First-principles data

With r2SCAN+rVV10, we obtain for the ligand transfer F* + AlCl2(CH3) → Cl* + AlFCl(CH3), which hands Cl to a top Al atom (originally bonded to 2 O and 2 F) on (0001) surface of fluorinated α-Al$_2$O$_3$, 10.2 F atoms/nm² (1.37 nm² surface cell) (remark: the starting site has a lower form) a length of the new Cl-Al bond in the product of 2.06 Å.